Simulation summary

Formula & Symmetry & System & Functional & Workfunction [eV] \\
\hline
Y3Ni6Ga2 & Im-3m & (100) surface, ending in 4 Ni over Y & r2SCAN & 3.6 \\
Y-Co-In compound YCo₂In & Pmma, No. 51 & (001) face, top layer In, then Y & r2SCAN & 4.0 \\